Task: estimate the HSE06 hybrid DFT result for orthorhombic ZnSiN2 [Pna21].
Answer: calculated smallest direct gap 5.21 eV

Task: estimate the r²SCAN+rVV10 result for RbCuCl₂ [C2/m].
Answer: magnetic moment per atom 0.0 μB/atom

Task: estimate the r2SCAN meta-GGA result for Sc₂Fe₃Be [P6₃/mmc].
Answer: highest magnetic moment on any atom 2.33 μB, saturation magnetization 0.00 T, absolute DOS spin polarization at EF 0.0 % and lowest energy among non-FM spin configurations, referenced to FM -17 meV per magnetic atom

Q: What does DFT (PBE) give for CsSbSiS₄ [P2₁]?
A: The ΔEf is -0.8 eV atom⁻¹.

Task: estimate the r²SCAN+U result for Mn₂V₂O₉ [Immm].
Answer: ΔEf -1.9 eV atom⁻¹

Task: estimate the r²SCAN+rVV10 result for KNi₂CoO₆ [Cm].
Answer: calculated smallest direct gap 1.36 eV

Task: estimate the r2SCAN meta-GGA result for Na₅Bi₂ [R-3m].
Answer: V/N 28 Å³ per atom

Q: What does r²SCAN+rVV10 give for CsPbO(CO₃) [P1]?
A: The mass density is 5.79 g cm⁻³, the ΔE vs. competing phases is 59 meV per atom and the cohesive energy per atom is 4.83 eV atom⁻¹.